We ran optB88-vdW on In6PAs2Sb3 (space group Cm, no. 8) (-1% biaxial strain parallel to (100)) and found that its near-Fermi-level density of states (DOS, window half-width ≈ 0.4 eV) is 0.420 states/eV per atom.